| crystal | space group | method | remark | mixing enthalpy with respect to C2/c Nb₂Se₅ and C2/c V₂Se₅ [meV/atom] |
|---|---|---|---|---|
| NbVSe₅ | C2 | PBEsol | doubtful: the cell and its end members may not have kept one structure | 6.995 |